| Crystal | Space group | System | expt. | Theory | Remark | Result |
|---|---|---|---|---|---|---|
| Zr₂RuPt₃Si₄ | P4̄m2, #115 | point defect Ta_{Zr}, on 1 of 8 sublattice sites | - | SevenNet-0 (machine-learned potential) | - | energy of substitution 1.8 eV |
| Be₄Sn₄P₄Bi₃Sb | P1, #1 | - | - | DFT-HSE06 | - | ρ 5.938 g/cm3; ⟨dNN⟩ 2.356 Å; a 7.060 Å; cell length b 7.068 Å; c 8.203 Å; average distance between Bi and its 2 nearest neighbours 2.542 Å |
| Ba2Si | Pnma | (001) surface, 10.0 Å film | - | DFT-PBEsol | - | surface formation energy 0.5 J/m2 |
| CaBiS2Br | C2/m | - | - | r²SCAN+D3(BJ)+SOC | doubtful: it includes the strain energy of another functional's geometry | E_form -1.5 eV atom⁻¹ |
| chalcopyrite AgGaS2 | I-42d | (110) surface, 12.0 Å film | bulk AgGaS2 (I-42d): band gap = 2.7 eV | DFT (LDA) | - | calculated energy band gap 1.5 eV |
| Nb₂RuCo₃(101̄0) surface | P6₃/mmc, #194 | thickness t = 8.2 Å | - | HSE12 | - | net magnetic moment μ 1.0 Bohr magnetons per atom |
| HfSSe | - | neutral point defect Va_{S} in a sheet, 36-atom host supercell | - | DFT-HSE06 | doubtful: the k-mesh, or the interpolation on it, may be too coarse | E_vac − E_CBM 4.7 eV |
| Sr₃Al₂As₄ | C2/c, #15 | point defect Pb_{Al}, on 1 of 8 sublattice sites | - | DFT-PBEsol | doubtful | net spin magnetisation per cell 0.423 μ_B; max. atomic spin moment ms 0.042 μ_B |
| Ta₅Co | P2/m, #10 | - | - | DFT-r2SCAN | - | a 4.516 Å; cell length b 4.498 Å; c 5.475 Å; ρ 15.79 g/cm3; ⟨dNN⟩ 2.757 Å; average distance between Co and its 8 nearest neighbours 2.761 Å |
| Ca₂PdZn₃Al₄ | P4̄m2, #115 | neutral point defect Va_{Ca}, 30-atom host supercell | - | DFT-PBEsol | doubtful | electronic DOS in a window of about ±0.4 eV centered on the Fermi energy 0.477 states/eV per atom |
| Cd₆Se₅Te | Pmm2, #25 | neutral point defect Va_{Cd} (site 4 of 4), 24-atom cell, μi = μi(pure element) | - | DFT-PBEsol | - | defect formation energy 3.2 eV |
| Ba₂ThCu₂Se₅(010) surface | C2/m, #12 | thickness t = 8.4 Å | - | r²SCAN+D3(BJ)-ATM | - | VBM depth below vacuum 4.2 eV |
| chalcopyrite ZnSnAs₂ | I4̄2d, #122 | point defect Au_{Sn}, 10% Au doping | - | DFT-r2SCAN | doubtful: the moment doesn't fit the electron count, so bands are partly filled on this k-mesh | net spin magnetisation per cell 0.750 μ_B; max. atomic spin moment ms 0.098 μ_B |
| BaPdZnSb2 | P4/nmm | (110) surface, 4.8 Å film | - | DFT-PBEsol | doubtful | electronic DOS in a window of about ±0.2 eV centered on the Fermi energy 0.690 states/eV per atom |
| Ru3Ir2Co5 | P3m1 | Fe substituting for Co (site 1 of 5), 20% Fe | - | DFT-PBEsol | doubtful | net spin magnetisation per cell 9.188 μ_B |
| Cs₂PbF₆(112̄0) surface | P3̄m1, #164 | thickness t = 9.6 Å | - | DFT-HSE06 | - | ⟨dNN⟩ 2.273 Å; film thickness (nucleus to nucleus) 9.237 Å; minimum atomic pair distance r_min 2.027 Å |
| Au₆Ag₅In | Immm, #71 | - | - | PET-MAD-S 1.6 (machine-learned potential) | - | Hill shear modulus 22.71 GPa; E_VRH 63.40 GPa; Poisson's ratio (Voigt–Reuss–Hill average) 0.396; aggregate compressional wave velocity VP 3.051 km s⁻¹; aggregate shear-wave velocity VS 1.266 km s⁻¹; θD from elastic constants 162.9 K |
| V₂FeGa(110) surface | Ama2, #40 | thickness t = 7.5 Å | - | DFT-PBEsol | - | work function φ 4.4 eV |
| NbVB | I4/mmm, #139 | neutral point defect Nᵢ, 30-atom host supercell | - | DFT-r2SCAN | - | electronic DOS in a window of about ±0.4 eV centered on the Fermi energy 0.371 states/eV per atom |
| Ag2Cu2In | R-3m | (10-11) surface, 5.0 Å film | - | DFT-PBEsol | doubtful | work function φ 4.3 eV |
| ScZr₂N₃ | - | (101̄0)-oriented slab, thickness ≈ 11 Å, indexed as {211} in the underlying cubic cell, C substituted for the outermost N | - | BEEF-vdW | - | work function φ 4.1 eV |
| Cd₆S₂Se₃Te(101̄0) surface | P31m, #157 | thickness t = 19.3 Å | - | DFT (LDA) | doubtful: it includes the strain energy of another functional's geometry | surface formation energy 0.5 J/m2 |
| AgCuZnGeTe4 | I-4 | - | - | r²SCAN+SOC | - | electronic DOS in a window of about ±0.4 eV centered on the Fermi energy 0.132 states/eV per atom |
| LaNbO4 | P2/c | (010) surface, 5.7 Å film | - | DFT-HSE06 | - | VBM depth below vacuum 7.8 eV |
| Zr₂CoGa(010) surface | P2₁/m, #11 | thickness t = 7.5 Å | - | DFT-r2SCAN | - | ⟨dNN⟩ 2.471 Å; film thickness (nucleus to nucleus) 6.063 Å; minimum atomic pair distance r_min 2.407 Å |
| Pt₃AuZn₂(110) surface | P4/mmm, #123 | thickness t = 10.1 Å | - | PET-MAD-S 1.6 (machine-learned potential) | - | surface formation energy 1.6 J/m2 |
| CdZn2Se3 | I-4m2 | Ag substituting for Cd, 1 in 5 | - | r²SCAN+D3(BJ)-ATM | - | energy of substitution 2.0 eV |
| NaTaBr₆ | C2/m, #12 | - | - | DFT (LDA) | doubtful | electron band mass 1.24 m₀ |
| La2MoO5 | I4/m | Sb substituting for Mo, 1 in 4 | - | DFT-r2SCAN | - | a 8.954 Å; c 6.136 Å; average bond length at the dopant site (4 nearest neighbors) 1.971 Å; per-atom volume change ΔV/V0 1.140 % |
| Fe₂Pd₈Au | - | (001)-oriented slab, film thickness ~12 Å, plane indexed on the ordered lattice, Pt replacing the outermost Pd atoms | - | HSE12s | - | calculated energy band gap 0.0 eV |
| Mn₂GaGe(110) surface | I4mm, #107 | thickness t = 5.7 Å | - | PBEsol+DMFT | - | largest screened d-shell local moment in the paramagnetic phase 3.677 μ_B; highest instantaneous on-site magnetic moment of the d electrons 3.788 μ_B |
| ScNi₄Au | F4̄3m, #216 | neutral point defect Va_{Ni}, 24-atom cell, μi = μi(pure element) | - | BEEF-vdW | doubtful: it includes the strain energy of another functional's geometry | defect formation energy 1.1 eV |